DFT results

PET-OMat-S (machine-learned potential) run on trigonal SrMg₂N₂ (strontium magnesium nitride) (P3̄m1), -1.5% uniaxial strain along [1-100] finished: strain energy = 1.773 meV atom⁻¹, uniaxial tensile stress (negative in compression) = -2.557 GPa
MACE-MPA-0 (machine-learned potential) run on SnSi7 (I-42m), -1% biaxial strain in the (001) plane finished: strain energy = 1.660 meV atom⁻¹, mean in-plane stress (negative in compression) = -1.192 GPa
DFT (PBEsol) run on monoclinic Rb₂ZrCl₂Br₄ (C2/m), +1% uniaxial strain along [010] finished: strain energy = 0.222 meV atom⁻¹, uniaxial tensile stress (negative in compression) = 0.220 GPa
DFT (PBEsol) run on Mg3ZnO4 (P3m1), +2% uniaxial strain along [0001], other dimensions held finished: strain energy = 2.563 meV atom⁻¹, uniaxial tensile stress (negative in compression) = 4.009 GPa
vdW-DF-C09 run on trigonal Mg₂Al₂S₂Se₃ (P3̄m1), -4.5% uniaxial strain along [1-100] finished: strain energy = 11.34 meV atom⁻¹, uniaxial tensile stress (negative in compression) = -3.515 GPa
r2SCAN meta-GGA run on monoclinic CdHgSTe (Cm), +1.2% shear strain between [010] and [001] finished: strain energy = 0.208 meV atom⁻¹, shear stress = 0.185 GPa
r²SCAN+D3(BJ) run on trigonal ordered SnS₁.₅Te₀.₅ (P3̄m1), +0.5% biaxial strain in the (0001) plane finished: strain energy = 0.532 meV atom⁻¹, mean in-plane stress (negative in compression) = 0.659 GPa
PET-OMat-S (machine-learned potential) run on hexagonal intermetallic LaNi₃Cu₂ (P6/mmm), -1.2% biaxial strain in the (0001) plane finished: strain energy = 2.980 meV atom⁻¹, mean in-plane stress (negative in compression) = -2.727 GPa
DFT-LDA run on rhombohedral GeSbSe₃ (R3̄), -0.5% uniaxial strain along [1-100] finished: strain energy = 0.126 meV atom⁻¹, uniaxial tensile stress (negative in compression) = -0.293 GPa
r2SCAN meta-GGA run on Mo3WO12 (Cm), -2.4% biaxial strain in the (001) plane finished: strain energy = 9.855 meV atom⁻¹, mean in-plane stress (negative in compression) = -5.065 GPa
r2SCAN meta-GGA run on cubic PoO₂ (Fm3̄m), +3% biaxial strain in the (001) plane, other dimensions held finished: strain energy = 32.10 meV atom⁻¹, mean in-plane stress (negative in compression) = 11.87 GPa
optB88-vdW run on tetragonal KNbO₃, -1.5% uniaxial strain along [001] finished: strain energy = 1.527 meV atom⁻¹, uniaxial tensile stress (negative in compression) = -2.586 GPa
SevenNet-l3i5 (machine-learned potential) run on cubic Nb₃WO₈ (niobium tungsten oxide) (Pm3̄m), +1.6% uniaxial strain along [111] finished: strain energy = 0.740 meV atom⁻¹, uniaxial tensile stress (negative in compression) = 1.428 GPa
r2SCAN meta-GGA run on monoclinic K₂Tl₃InBr₆ (potassium thallium indium bromide) (C2), +1% biaxial strain in the (001) plane finished: strain energy = 0.356 meV atom⁻¹, mean in-plane stress (negative in compression) = 0.154 GPa
DFT (PBEsol) run on hexagonal-diamond Ge (P63/mmc), +3% uniaxial strain along [1-100] finished: strain energy = 7.474 meV atom⁻¹, uniaxial tensile stress (negative in compression) = 3.312 GPa
r²SCAN+D3(BJ) run on A-type Y₂O₃, +3.6% shear strain between [0001] and [11-20] finished: strain energy = 4.988 meV atom⁻¹, shear stress = 3.308 GPa